Calculated properties

Formula	Symmetry	Case	Theory	Result
MnGe4Se5	Immm	-	PBEsol	enthalpy of formation -0.24 eV per atom
Ti6ZnSn	P4/mmm	-1% uniaxial strain along [001]	r2SCAN	cell parameter a 4.078 Å; c-axis lattice parameter 16.30 Å; ρ_calc 5.775 g/cm³; mean nearest-neighbour distance 2.845 Å; minimum first-shell distance around Zn 2.821 Å; longest Zn–neighbour distance in the first coordination sphere 2.884 Å
LaPtAlO6	P312	-3% biaxial strain in the (10-10) plane, other dimensions held	vdW-DF3-opt1	mean density of states in a window of roughly ±0.2 eV centred on EF 0.841 states/eV per atom
InAl2N2Sb	P3m1	-	PBEsol	mean density of states in a window of roughly ±0.2 eV centred on EF 0.228 states/eV per atom